First-principles data

formula, space group, theory, formation energy per atom [eV per atom]
Y4Te3Se2S2, "C2/m, monoclinic", r2SCAN+rVV10, -1.9